Simulation summary

## AgSbTe<sub>3</sub> (R3m)
r2SCAN+D4 results
incompressibility: 57 GPa